r²SCAN gives Zn2MnFe3O8 in C2/m, monoclinic a highest spin magnetic moment among all atomic sites of 4.120 Bohr magnetons.
PBE+U predicts that CsMnAlF6 in Imma, orthorhombic has a highest spin magnetic moment among all atomic sites of 4.680 Bohr magnetons.